First-principles data

Compound	Space group	Case	Functional	Remark	Result
titanium monophosphide	P6₃/mmc	-	AM05	-	density of states within about 0.4 eV of the Fermi level 0.855 states/eV per atom; largest spin moment on one atom 0.001 μB
Fe₂Pt₃	R3̄m	without spin polarization	LDA	doubtful	density of states within about 0.4 eV of the Fermi level 1.470 states/eV per atom; energy relative to the ferromagnetic start -0.01 meV per Fe atom
HfZrTa₃NbC₆	Cm	uniaxially strained by +1.5% along [001]	r²SCAN+rVV10	-	density of states within about 0.4 eV of the Fermi level 0.288 states/eV per atom
Ti3NbCo12	Cmmm	-2.25% biaxial strain in the (010) plane	LDA	-	density of states within about 0.4 eV of the Fermi level 1.251 states/eV per atom
TiRuO₄	P4̄2₁m	uniaxially strained by +1% along [001]	PBE	-	density of states within about 0.4 eV of the Fermi level 0.531 states/eV per atom; energy relative to the unstrained cell 0.573 meV/atom; uniaxial stress, positive in tension 1.693 GPa
Mg3PdCu8	P-4m2	-	revPBE	-	density of states within about 0.4 eV of the Fermi level 0.348 states/eV per atom
Ta₃WSi₈	Immm	-	r2SCAN	-	density of states within about 0.4 eV of the Fermi level 0.234 states/eV per atom
TaNb₃Te₈	P2/m	-	r2SCAN	-	density of states within about 0.4 eV of the Fermi level 0.591 states/eV per atom